Calculated properties

[optB88-vdW//r2SCAN+rVV10] clean (111) surface of copper, reaction [C6H6N]* + SiH3(NSi2H6) → NSi2H6* + [C6H6N]SiH3 at a full inhibitor layer of aniline (bound by aniline → C6H6N* + ½ H2; 5.4 per nm²), less one molecule per cell,, in-plane cell area 1.48 nm² (remark: not checked against measurements; other bonds change too): overall reaction energy, separated reactants to separated products = 0.44 eV
[r2SCAN+rVV10] β-Si3N4(0001) with 6.0 OH and 6.0 NH per nm², carrying the product of Mo(cht)(CO)3 → Mo(cht)(CO)2* + CO, reaction Mo(cht)(CO)2* + H2 → MoH(CO)2(cht·H)*, in-plane cell area 1.50 nm² (remark: not checked against measurements; the precursor's own reaction is doubtful; the slab has a lower form): final-state energy with products adsorbed, relative to reactants at infinite separation = 0.97 eV
[optB88-vdW//r2SCAN+rVV10] bare Mo(110), reaction MoO2Cl2 → MoO2Cl* + Cl* at a full inhibitor layer of CF3C2H4SH (bound by CF3C2H4SH → C3H4SF3* + ½ H2; 5.9 per nm²), 1.54 nm² cell (remark: not checked against measurements; the inhibitors move aside, over an unknown barrier): final-state energy with products adsorbed, relative to reactants at infinite separation = -1.87 eV
[r2SCAN+rVV10] θ-TaN(0001) with 1 ML NH on the next-layer N sites, reaction N-H* + MoO2Cl2 → N-MoOCl2(OH)*, in-plane cell area 0.89 nm² (remark: not checked against measurements; a structure isn't fully relaxed; its electronic state is in doubt): reaction energy before product desorption, relative to the separated reactants, with the surface annealed = -1.59 eV
[r2SCAN+rVV10] Si0.5Ge0.5(100)-(2×1), with one H on each dimer atom, reaction Ge-H* + MoOCl4 → Ge-Cl* + MoHOCl3, 1.22 nm² cell (remark: not checked against measurements; one random arrangement of the alloy): final-state energy with products adsorbed, relative to reactants at infinite separation = -0.46 eV, overall reaction energy, separated reactants to separated products = -0.06 eV, desorption energy of the gaseous by-product = 0.40 eV
[r2SCAN+rVV10] Ru(0001) with O adatoms occupying 25% of the hcp hollow sites in a (2×2) array, reaction [C6H6N]* + MoCl5 → Cl* + [C6H6N]MoCl4* at a full inhibitor layer of aniline (bound by aniline → C6H6N* + ½ H2; 4.0 per nm²), in-plane cell area 1.76 nm² (remark: not checked against measurements): final-state energy with products adsorbed, relative to reactants at infinite separation = -1.32 eV
[rev-vdW-DF2//r2SCAN+rVV10] amorphous HfO2 film surface with an areal OH density of 6.7/nm², reaction O-[C3H9Si]* + Hf(OiPr)4 → O-Hf(OiPr)3* + [C3H9Si]OiPr (Hf(OiPr)4 = tetraisopropoxohafnium) at a full inhibitor layer of (dimethylamino)trimethylsilane (bound by SiMe3(NMe2) + H* → SiC3H9* + C2H7N; 2.5 per nm²), less one molecule per cell,, in-plane cell area 1.19 nm² (remark: not checked against measurements; one patch of a glass that a learned potential made): final-state energy with products adsorbed, relative to reactants at infinite separation = -1.50 eV, overall reaction energy, separated reactants to separated products = -1.02 eV
[r2SCAN+rVV10] amorphous MoO3 with 4.1 OH per nm² (a model of molybdenum's native oxide), reaction C6H11O* + H2O → C6H12O + OH* at a full inhibitor layer of 3-hexyne (bound by hexyne + H* → C6H11*; 2.7 per nm²), 1.46 nm² cell (remark: this method missed its lab check on layers' densities and losses; one patch of a glass that a learned potential made; the reference surface relaxed to a lower form): final-state energy with products adsorbed, relative to reactants at infinite separation = -0.12 eV, overall reaction energy, separated reactants to separated products = 0.58 eV, desorption energy of the gaseous by-product = 0.70 eV
[rev-vdW-DF2//r2SCAN+rVV10] disordered RuO2 layer on Ru(0001), with 3.8 OH per nm² (a model of ruthenium's native oxide), reaction O-H* + Ru(tmm)(CO)3 → O-Ru(CO)3(tmm·H)* (Ru(tmm)(CO)3 = tricarbonyl(trimethylenemethane)ruthenium) at a full inhibitor layer of 3-hexyne (bound by hexyne → C6H10*; 0.6 per nm²), in-plane cell area 1.57 nm² (remark: not checked against measurements; its electronic state is in doubt; one patch of a glass that a learned potential made): final-state energy with products adsorbed, relative to reactants at infinite separation = -1.21 eV
[optB88-vdW//r2SCAN+rVV10] clean TiC(100) surface, reaction Hf(NEtMe)4 → C12H31HfN4* + H* (by C-H scission; Hf(NEtMe)4 = tetrakis(ethylmethylamido)hafnium), in-plane cell area 1.21 nm² (remark: not checked against measurements): final-state energy with products adsorbed, relative to reactants at infinite separation = -1.99 eV
[rev-vdW-DF2//r2SCAN+rVV10] clean TiN(100) surface, reaction [C2H6N]* + Ru(cymene)(chd) → [C2H6N]Ru(cymene)* + chd (Ru(cymene)(chd) = (1,3-cyclohexadiene)(p-cymene)ruthenium) at a full inhibitor layer of bis(dimethylamino)dimethylsilane (bound by SiMe2(NMe2)2 → SiC4H12N* + C2H6N*; 1.1 per nm²), in-plane cell area 1.78 nm² (remark: not checked against measurements; a spectator ligand has slipped on or left its metal): overall reaction energy, separated reactants to separated products = 1.23 eV
[rev-vdW-DF2//r2SCAN+rVV10] amorphous SiO2 film surface with an areal OH density of 4.1/nm², reaction O-H* + Mo(MeCp)(CO)2(NO) → O-Mo(CO)2(NO)* + MeCpH (Mo(MeCp)(CO)2(NO) = dicarbonyl(methylcyclopentadienyl)(nitrosyl)molybdenum) at a full inhibitor layer of bis(dimethylamino)dimethylsilane (bound by SiMe2(NMe2)2 + H* → SiC4H12N* + C2H7N; 2.1 per nm²), in-plane cell area 1.45 nm² (remark: not checked against measurements; one patch of a glass that a learned potential made; the slab has a lower form): final-state energy with products adsorbed, relative to reactants at infinite separation = 0.26 eV, overall reaction energy, separated reactants to separated products = 0.80 eV
[r2SCAN+rVV10] bare CoSi2(111) slab with a Si-Co-Si top trilayer, reaction MoF6 → MoF5* + F*, in-plane cell area 1.10 nm² (remark: not checked against measurements; a structure isn't fully relaxed; other bonds change too): final-state energy with products adsorbed, relative to reactants at infinite separation = -3.22 eV
[rev-vdW-DF2//r2SCAN+rVV10] wurtzite CoO(0001) with 5.7 bridging OH per nm² (a model of cobalt's native oxide), reaction C6H11* + H2O → C6H12O + H* at a full inhibitor layer of 3-hexyne (bound by hexyne + H* → C6H11*; 2.8 per nm²), 1.40 nm² cell (remark: r2SCAN+rVV10 missed its lab check on layers' densities and losses; this method nearly closes the oxide's gap): final-state energy with products adsorbed, relative to reactants at infinite separation = -0.13 eV, overall reaction energy, separated reactants to separated products = 0.89 eV, desorption energy of the gaseous by-product = 1.02 eV
[optB88-vdW//r2SCAN+rVV10] clean (0001) surface of cobalt, reaction C6H17N2Si* → CH2* + C5H15N2Si* at a full inhibitor layer of bis(dimethylamino)dimethylsilane (bound by SiMe2(NMe2)2 → SiC6H17N2* + ½ H2; 0.7 per nm²), in-plane cell area 1.47 nm² (remark: r2SCAN+rVV10 missed its lab check on layers' densities and losses; the products may lie far above their lowest places): reaction energy with products adsorbed = -0.02 eV
[optB88-vdW//r2SCAN+rVV10] clean (001) surface of C54-TiSi2, reaction C2H5O* → C2H5* + O* at a full inhibitor layer of ethanol (bound by EtOH → C2H5O* + H*; 5.1 per nm²), in-plane cell area 1.57 nm² (remark: r2SCAN+rVV10 missed its lab check on layers' densities and losses; other bonds change too; the products may lie far above their lowest places; the slab has a lower form): reaction energy with products adsorbed = 0.17 eV